DFT results

Pt [Fm-3m], step along [010] on the (100) surface, unreconstructed, one layer high, from the vicinal (501) surface with terraces 9.8 Å wide by DFT (PBEsol) -> lowering of the step energy by relaxation (per period) 296 meV, number of missing neighbours per period (within 3.32 Å, beyond the terraces') 2, step period 3.92 Å, step height 1.96 Å
Ir [Fm-3m], step along [001] on the (110) surface, unreconstructed, one layer high, from the vicinal (430) surface with terraces 9.5 Å wide by DFT (PBEsol) -> lowering of the step energy by relaxation (per period) 63 meV, number of missing neighbours per period (within 3.25 Å, beyond the terraces') 1, step period 3.84 Å, step height 1.36 Å